FeNi3Si2P10 [P-1] was studied in r2SCAN, where its total magnetic moment per atom equals 0.0 μB per atom.

rutile MgF$_2$ [P4$_2$/mnm, No. 136] was studied in HSE06, where its computed band-gap energy equals 9.5 eV. Measurements on it find an optical gap of 11.8 eV (single crystal, approximate one-photon absorption edge).

Hf$_{10}$Pt$_3$B$_{17}$ [Amm2, No. 38] was studied in r2SCAN, where its mass density equals 12.88 g/cc, its E$_{hull}$ (compound itself excluded from the hull) equals 31 meV per atom, its cohesive energy (E$_{coh}$) equals 7.25 eV atom⁻¹ and its electronic DOS g(E$_F$) equals 0.18 per eV per atom.

The (112) surface of PdCuAu3 [Cm] (slab: large) was studied in RPBE, where its RPBE-calculated hydrogen adsorption energy ΔE_H* equals -0.08 eV, its RPBE-calculated oxygen adsorption energy ΔE_O* equals 1.87 eV and its RPBE adsorption energy of H relative to that of O equals -1.95 eV.

Within r²SCAN-L, Cu7Au5 [C2/m] is found to have a computed band-gap energy of 0.0 eV.

LiY$_2$I$_3$ [I4/mmm, No. 139] was studied in r2SCAN, where its total magnetic moment per atom equals 0.0 μB per atom.

TiSi31C32 [P-43m] was studied in r²SCAN+rVV10, where its bulk modulus equals 227 GPa.

Within r2SCAN, La$_6$As$_2$PF$_6$ [P$\bar{3}$1m, No. 162] is found to have a mass density of 5.83 g/cc, an E$_{hull}$ (compound itself excluded from the hull) of 34 meV per atom, a cohesive energy (E$_{coh}$) of 5.64 eV atom⁻¹ and an electronic DOS g(E$_F$) of 0.41 per eV per atom.

Within PBEsol, Ta10NbPd [P4/mmm] is found to have a bulk modulus of 210 GPa.

Within r²SCAN+U, Zn$_{11}$Ni$_9$Al$_2$O$_{22}$(OH)$_2$ [C2/m, No. 12] is found to have a maximum local magnetic moment of 1.68 Bohr magnetons, a saturation magnetization of 0.00 T and an E(lowest non-FM order) − E(FM) of -7 meV per magnetic atom.

Within r²SCAN+rVV10, LiInTe [P4/nmm, No. 129] is found to have a mass density of 5.10 g/cc, an E$_{hull}$ (compound itself excluded from the hull) of 138 meV per atom and a cohesive energy (E$_{coh}$) of 2.86 eV atom⁻¹.

BaLa2GeSe2 [Cmcm] was studied in r²SCAN+rVV10, where its mass density equals 5.90 g/cc, its E$_{hull}$ (compound itself excluded from the hull) equals 94 meV per atom, its cohesive energy (E$_{coh}$) equals 5.19 eV atom⁻¹ and its electronic DOS g(E$_F$) equals 0.30 per eV per atom.